## NiSi (Pnma), MnP-type phase, cell edges b < a < c, uniaxial strain ⊥ (010), laterally clamped
DFT-r2SCAN results
remark: not well converged with the k-mesh, so an early peak may not be real; past the first instability in r2SCAN
true stress in tension at 33% strain: 36.9 GPa
true stress in tension at 33.8% strain: 37.0 GPa
true stress in tension at 34.5% strain: 37.0 GPa
true stress in tension at 36% strain: 36.7 GPa
true stress in tension at 36.8% strain: 36.4 GPa
true stress in tension at 37.1% strain: 36.3 GPa